orthorhombic Fe8Si2B3 (Pmmn, #59) | DFT (r2SCAN) | states at the Fermi level 0.45 per eV per atom
Sr2TlSi2 (Cmmm) | DFT (r2SCAN) | states at the Fermi level 0.40 per eV per atom
Ba2GeSi (Amm2) | DFT (r2SCAN) | states at the Fermi level 0.24 per eV per atom
tetragonal PdRuTa2 (P4/mmm, #123) | DFT (r2SCAN) | states at the Fermi level 0.70 per eV per atom
ZrNbW6 (P4/mmm) | DFT (r2SCAN) | states at the Fermi level 0.49 per eV per atom
hexagonal NiMnGe (P-62m, #189) | DFT (r2SCAN) | states at the Fermi level 0.49 per eV per atom
Eu2Ni4GeSi3 (P4mm) | DFT (r2SCAN) | states at the Fermi level 0.89 per eV per atom
tetragonal Sn2Pd2Sr (I4/mmm, #139) | DFT (r2SCAN) | states at the Fermi level 0.52 per eV per atom
monoclinic Ag3Na2Cl8 (C2/m, #12) | r²SCAN+rVV10 | states at the Fermi level 0.47 per eV per atom
orthorhombic CuCo2La (Pmmn, #59) | DFT (r2SCAN) | states at the Fermi level 0.48 per eV per atom
monoclinic Au5Ag4Pt2 (C2/m, #12) | DFT (r2SCAN) | states at the Fermi level 0.33 per eV per atom
VRu2Ir (Ama2) | DFT (r2SCAN) | states at the Fermi level 0.93 per eV per atom
tetragonal InZn4Sr2Ge3 (P-4m2, #115) | DFT (r2SCAN) | states at the Fermi level 0.21 per eV per atom
RhSn4S8 (R-3m) | DFT (r2SCAN) | states at the Fermi level 0.25 per eV per atom
tetragonal Ir3Ho5 (P4/ncc, #130) | DFT (r2SCAN) | states at the Fermi level 0.58 per eV per atom
tetragonal Au2IrY3 (P4/mmm, #123) | DFT (r2SCAN) | states at the Fermi level 0.58 per eV per atom